DFT results

Experimentally, unstrained GeO2 (hexagonal, quartz type, P3121) has a band gap of 6.6 eV. At the HSE06@PBE level, hexagonal GeO2 (under biaxial strain of +2.4% in the (0001) plane) shows a calculated bandgap energy of 5.22 eV.
According to PBEsol, Ge5SSe2Te2 (P1) has a heat of formation of -0.18 eV/atom.
According to r2SCAN, Ta3VN4O4 (#8) (+1.5% strain applied along the [010] axis) has a distance from Ta to its farthest first-shell neighbor of 2.278 angstrom and an average transverse strain of -0.419 %.
At the PBEsol level, Ga3AlN4 (P3m1) (+0.8% uniaxial strain along [0001]) shows a unit cell dimension a of 3.159 angstrom, a c lattice constant of 10.36 angstrom, a crystallographic density D_x of 5.418 g cm⁻³, an average nearest-neighbor distance of 1.928 angstrom, a minimum distance from Ga to its nearest neighbors of 1.938 angstrom and a distance from Ga to its farthest first-shell neighbor of 1.967 angstrom.
According to PET-OMat-S (machine-learned potential), Hf2Zr2TiN5 (#166) has an elastic modulus C44 of 168.0 GPa, a Poisson's ratio from the Hill-averaged bulk and shear moduli of 0.254, a longitudinal sound velocity v_l (polycrystalline) of 6.744 km/s, a speed of sound (shear waves, polycrystal) of 3.871 km/s and a Debye temperature from elastic wave velocities of 567.4 K.
According to WC, HfZrGe2O8 (#3) (under biaxial strain of -1% in the (100) plane) has a calculated minimum vertical band gap of 3.657 eV.
According to HSE06, Ba3ZrTi2O9 (Pmm2) (-1% uniaxial strain along [001]) has a calculated bandgap energy of 3.62 eV.
According to BLYP, Y3Sc2Al2N7 (#160) (remark: doubtful: it includes the strain energy of another functional's geometry) has a heat of formation of -1.77 eV/atom.
According to SevenNet-l3i5 (machine-learned potential), ScTaIn2As2 (#22) (under biaxial strain of +1.5% in the (001) plane) has a ΔE vs. the undeformed cell of 4.024 meV/atom and a mean biaxial stress (tension positive) of 2.135 GPa.
At the PBE level, LaFe3Si2 (#191) (non-spin-polarized) (remark: doubtful) shows an electronic density of states near the Fermi level (within about 0.4 eV) of 1.448 states/eV per atom.
At the LDA level, InNi3 (#47) (fixed PdNi3 cell) shows an electronic density of states near the Fermi level (within about 0.2 eV) of 0.886 states/eV per atom and a ⟨v_F⟩ of 2.875 10⁵ m/s.
According to r2SCAN, Mn2Fe5 (#166) (remark: doubtful) has an electronic density of states near the Fermi level (within about 0.2 eV) of 1.681 states/eV per atom.
According to r2SCAN, Ba3TaTi2O9 (#123) (at a pressure of 9 GPa) has a calculated bandgap energy of 0.00 eV.
At the LDA level, Na2TaNbO6 (#146) (remark: doubtful) shows a direction-averaged hole mass m_h (harmonic mean) of 5.085 m_e.
According to PET-OMat-S (machine-learned potential), ordered In0.2Ga0.8Sb (#160) (under biaxial strain of +1% in the (0001) plane) has a ΔE vs. the undeformed cell of 1.711 meV/atom and a mean biaxial stress (tension positive) of 0.856 GPa.
According to PBE, LaLuTa2O8 (#5) (under biaxial strain of -1% in the (001) plane) (remark: doubtful) has an electron effective mass m* of 1.56 m_e.